{"formula": "one Ne atom on free-standing monolayer 1H-MoS2 with two neighbouring S vacancies in the upper face", "case": "in its physisorption well on the upper side", "xc": "HSE06-D3(BJ) on r2SCAN+rVV10 geometries", "calculated band gap at Γ for a periodic sheet of 79 atoms [eV]": 1.47}